Computed values

When NbRu4Ti3 (space group #123) is calculated with HISS, the density of electronic states g(E) within roughly 0.2 eV on either side of the Fermi level is 0.192 states/eV per atom. We ran r²SCAN-L on MoRuTaV (space group #99) (+0.5% biaxial strain parallel to (100)) and found that its density of electronic states g(E) within roughly 0.2 eV on either side of the Fermi level is 0.426 states/eV per atom, its average vF is 3.643 10⁵ m/s, its strain-induced change in total energy is 1.017 meV per atom and its average in-plane stress (σxx + σyy)/2 (tensile > 0) is 2.369 GPa. When hcp Ag (space group P63/mmc) (+2.25% shear strain between [0001] and [11-20]) is calculated with mBEEF, the density of electronic states g(E) within roughly 0.2 eV on either side of the Fermi level is 0.271 states/eV per atom, the average vF is 14.05 10⁵ m/s, the strain-induced change in total energy is 0.402 meV per atom and the shear stress is 0.457 GPa. We ran DFT (PBEsol) on Mo2Ta3 (space group #166) and found that its density of electronic states g(E) within roughly 0.2 eV on either side of the Fermi level is 0.708 states/eV per atom, its GH is 88.97 GPa, its Young's modulus E in the Hill approximation is 237.3 GPa, its C11 is 345.5 GPa, its C12 is 187.9 GPa and its C13 is 188.5 GPa. We ran TPSS on NbRuSi (space group P4/nmm) and found that its density of electronic states g(E) within roughly 0.2 eV on either side of the Fermi level is 0.726 states/eV per atom. When LiTe2Y (space group #123) is calculated with WC, the density of electronic states g(E) within roughly 0.2 eV on either side of the Fermi level is 0.188 states/eV per atom and the average vF is 2.642 10⁵ m/s. When AlAsBSb (space group #160) (under 8 GPa pressure) is calculated with HSE06 hybrid DFT, the density of electronic states g(E) within roughly 0.2 eV on either side of the Fermi level is 0.222 states/eV per atom and the average vF is 11.96 10⁵ m/s. When CdHf3N4 (space group #221) is calculated with DFT-LDA, the density of electronic states g(E) within roughly 0.2 eV on either side of the Fermi level is 0.160 states/eV per atom. We ran r²SCAN+SOC on SnSiC (space group Cm) (on the lattice of GeSiC) and found that its density of electronic states g(E) within roughly 0.2 eV on either side of the Fermi level is 0.186 states/eV per atom. We ran rev-vdW-DF2 on AsCaPPd2 (space group #107) and found that its density of electronic states g(E) within roughly 0.2 eV on either side of the Fermi level is 0.385 states/eV per atom. When In4NP3 (space group #160) is calculated with DFT-LDA (remark: doubtful: the average over energy may be far from the value at the Fermi level itself, and can even change the other way), the density of electronic states g(E) within roughly 0.2 eV on either side of the Fermi level is 0.068 states/eV per atom. When MoNb6Pd (space group #139) is calculated with r²SCAN+rVV10, the density of electronic states g(E) within roughly 0.2 eV on either side of the Fermi level is 0.726 states/eV per atom. When PtGe (platinum monogermanide) (space group #129) is calculated with TM, the density of electronic states g(E) within roughly 0.2 eV on either side of the Fermi level is 0.152 states/eV per atom. When AgSnZn (space group #186) is calculated with AM05, the density of electronic states g(E) within roughly 0.2 eV on either side of the Fermi level is 0.488 states/eV per atom. When Ba2O6TaZr (space group #225) (constrained to the Ba2TiTaO6 lattice) is calculated with DFT-LDA, the density of electronic states g(E) within roughly 0.2 eV on either side of the Fermi level is 0.166 states/eV per atom. We ran LDA (VWN) on anti-CdI2-type dititanium monoxide and found that its density of electronic states g(E) within roughly 0.2 eV on either side of the Fermi level is 0.360 states/eV per atom and its average vF is 3.832 10⁵ m/s. We ran r2SCAN meta-GGA on InLaMg2Si (space group #107) and found that its density of electronic states g(E) within roughly 0.2 eV on either side of the Fermi level is 0.544 states/eV per atom, its direction-averaged Drude plasma frequency is 3.358 eV, its ωp (basal plane) is 2.983 eV, its intraband plasma frequency ωp (E ∥ c) is 4.004 eV, its bulk resistivity × MFP, directional mean is 18.65 10⁻¹⁶ Ω m² and its ab-plane ρ × λ is 24.64 10⁻¹⁶ Ω m². When GaIn3As4 (space group P-3m1) (+4.5% shear strain between [1-100] and [0001]) is calculated with HSE06 hybrid DFT (remark: doubtful), the density of electronic states g(E) within roughly 0.2 eV on either side of the Fermi level is 0.324 states/eV per atom. When CaLa2Mg (space group #99) is calculated with r2SCAN meta-GGA, the density of electronic states g(E) within roughly 0.2 eV on either side of the Fermi level is 1.171 states/eV per atom, the average vF is 2.981 10⁵ m/s, the direction-averaged Drude plasma frequency is 3.454 eV, the ωp (basal plane) is 3.661 eV, the intraband plasma frequency ωp (E ∥ c) is 2.998 eV and the bulk resistivity × MFP, directional mean is 15.78 10⁻¹⁶ Ω m². When TiNbPd4 (space group Pmmm) is calculated with HSE06 hybrid DFT, the density of electronic states g(E) within roughly 0.2 eV on either side of the Fermi level is 0.544 states/eV per atom. We ran SCAN+rVV10 on δ-titanium(III) nitride (-2% biaxial strain parallel to (111)) and found that its density of electronic states g(E) within roughly 0.2 eV on either side of the Fermi level is 0.387 states/eV per atom, its average vF is 7.549 10⁵ m/s, its strain-induced change in total energy is 12.67 meV per atom and its average in-plane stress (σxx + σyy)/2 (tensile > 0) is -12.34 GPa. We ran DFT (PBEsol) on B4Nb3 (space group #71) (-1.6% biaxial strain parallel to (100)) and found that its density of electronic states g(E) within roughly 0.2 eV on either side of the Fermi level is 0.279 states/eV per atom, its strain-induced change in total energy is 10.87 meV per atom and its average in-plane stress (σxx + σyy)/2 (tensile > 0) is -10.93 GPa. When C4NbSiTi2 (space group #156) is calculated with r²SCAN+SOC, the density of electronic states g(E) within roughly 0.2 eV on either side of the Fermi level is 0.302 states/eV per atom. When MoCo2 (space group Immm) (+2% biaxial strain in the (001) plane) is calculated with DFT (PBEsol), the density of electronic states g(E) within roughly 0.2 eV on either side of the Fermi level is 1.319 states/eV per atom, the average vF is 2.752 10⁵ m/s, the spin polarization ratio near the Fermi energy is -38.28 %, the maximum spin magnetic moment on a single atom is 0.668 Bohr magnetons, the strain-induced change in total energy is 13.85 meV per atom and the average in-plane stress (σxx + σyy)/2 (tensile > 0) is 9.128 GPa.